Computed values

When a (100) thin film of Y₂Zn₂Al intermetallic (around 10 Å in thickness, indices relative to the ordered structure's axes) is calculated with GGA-PBEsol, the lattice constant a is 4.370 Å, the lattice constant b is 6.920 Å, the mean distance to the nearest neighbour is 2.718 Å and the height between the outermost atoms is 8.932 Å. When the point defect Ptᵢ (q = 0) in Ba₂Pt₆SnGe (barium platinum tin germanide) (space group #12) (30-atom simulation cell) is calculated with r2SCAN+SOC, the density of states within about 0.4 eV of the Fermi level is 0.375 states/eV per atom.